First-principles data

RPBE-D3//r²SCAN+rVV10 gives ZrCl4 on the bare p(2×2)-reconstructed Si(100) surface with buckled dimers (molecular adsorbate, areal density 0.85 nm⁻²) (remark: the same calculation in r2SCAN+rVV10 missed its lab check; partly dissociated, with a bond stretched by over 18%; at best metastable, as a reacted form is lower in r2SCAN+rVV10) an adsorption energy (negative if bound) of -1.29 eV.
RPBE-D3//r²SCAN+rVV10 predicts that Si(nPr)(OMe)3 adsorbed on α-cristobalite SiO2(101) with 4.9 single silanols per nm² (molecular adsorbate, areal density 0.61 nm⁻²) (remark: the same calculation in r2SCAN+rVV10 missed its lab check) has an adsorption energy (negative if bound) of -0.96 eV.
RPBE-D3//r²SCAN+rVV10 gives adsorption structure of TiCl4 on bare, non-hydroxylated m-HfO2(001) (molecular adsorbate, areal density 0.95 nm⁻²) (remark: not checked against measurements; the surface is metastable, as it has a lower form; at best metastable, as a reacted form is lower in r2SCAN+rVV10) an adsorption energy (negative if bound) of -2.03 eV.
rev-vdW-DF2//r²SCAN+rVV10 predicts that HF on a-Al2O3 with 7.2 F per nm² (molecular adsorbate, areal density 0.90 nm⁻²) (remark: not checked against measurements; one small patch, and a learned potential made the glass; the surface is metastable, as it has a lower form; at best metastable, as a reacted form is lower in r2SCAN+rVV10; a bond of the surface opens) has an adsorption energy (negative if bound) of -0.91 eV.